Crystal	System	Functional	Remark	Result
adsorbate-free Co(0001)	C atom (in C5MoO5; bonded to O and Mo; one of 2 alike) of reacted Mo(CO)6 (split into C5MoO5 (on Co) and CO (on Co)), 1.19 nm⁻² coverage	RPBE ΔSCF on r2SCAN+rVV10 geometries	not checked against measurements; other products may be lower	C 1s core-level shift (work function of the adsorbate-free surface added) with respect to C bound to O and Mo in gaseous molybdenum hexacarbonyl -2.68 eV
amorphous SiO2 with 4.1 F per nm²	C atom (in C4H8O; bonded to H, O and C, and to O of the surface) of reacted butanal (inserted into a surface Si-O bond), coverage 0.69 per nm²	HSE06 ΔSCF on r2SCAN+rVV10 geometries	not checked against measurements; one small patch, and a learned potential made the glass; the surface is metastable, as it has a lower form; other products may be lower	core-level C 1s binding-energy shift (relative to C bonded to H, O and C in gaseous butanal) 0.55 eV
hydroxyl-terminated α-Al₂O₃(0001) at a bridging OH coverage of 15.3 nm⁻²	C atom (bonded to 3 H and C; one of 4 alike) of intact adsorbed Zr(NEtMe)4, 0.73 nm⁻² coverage	HSE06 ΔSCF on r2SCAN+rVV10 geometries	not checked against measurements	core-level C 1s binding-energy shift (relative to C bonded to 3 H and C in gaseous Zr(NEtMe)4) -1.09 eV
bare TiSi₂ (001) substrate (C54 phase)	C atom (bonded to H and 2 C, and to Si of the surface) of intact adsorbed pyrrole, 0.64 nm⁻² coverage	PBEsol ΔSCF on r2SCAN+rVV10 geometries	not checked against measurements; the thin slab distorts; the surface is metastable, as it has a lower form	core-level C 1s binding-energy shift (relative to C bonded to H and 2 C in gaseous pyrrole, after adding the adsorbate-free surface's work function) -1.44 eV